Q: What does DFT-r2SCAN give for Sr2Rh3IrGe4 (space group P-4m2, no. 115)?
A: The electronic density of states N(EF) with SO coupling is 0.26 per eV per atom.

Q: What does DFT-r2SCAN give for NbAuAl (space group P-6m2, no. 187)?
A: The electronic density of states N(EF) with SO coupling is 0.66 per eV per atom.

Q: What does DFT-r2SCAN give for Hf2Mn17 (space group P1)?
A: The electronic density of states N(EF) with SO coupling is 0.59 per eV per atom and the spin-orbit-corrected cohesive energy E_coh is 3.48 eV/atom.

Task: estimate the DFT-r2SCAN result for Mg6ZnBi (space group Amm2, no. 38).
Answer: electronic density of states N(EF) with SO coupling 0.35 per eV per atom

Q: What does DFT-r2SCAN give for FeIr2Al3 (space group P4/mmm)?
A: The electronic density of states N(EF) with SO coupling is 0.27 per eV per atom and the spin-orbit-corrected cohesive energy E_coh is 5.44 eV/atom.

Q: What does DFT-r2SCAN give for TaGaAl2 (space group I4/mmm, no. 139)?
A: The electronic density of states N(EF) with SO coupling is 0.11 per eV per atom.

Task: estimate the DFT-r2SCAN result for Y4GaSn (space group C2/c, no. 15).
Answer: electronic density of states N(EF) with SO coupling 0.57 per eV per atom

Task: estimate the DFT-r2SCAN result for V6FeSn (space group Pm-3, no. 200).
Answer: electronic density of states N(EF) with SO coupling 0.95 per eV per atom

Task: estimate the DFT-r2SCAN result for GaAlSn (space group P21/m).
Answer: electronic density of states N(EF) with SO coupling 0.40 per eV per atom

Q: What does DFT-r2SCAN give for ScZrBi (space group P4/nmm, no. 129)?
A: The electronic density of states N(EF) with SO coupling is 0.87 per eV per atom.

Task: estimate the DFT-r2SCAN result for Ba2Au4InGe3 (space group P-4m2, no. 115).
Answer: electronic density of states N(EF) with SO coupling 0.42 per eV per atom

Task: estimate the DFT-r2SCAN result for InSn (space group P21/m, no. 11).
Answer: electronic density of states N(EF) with SO coupling 0.47 per eV per atom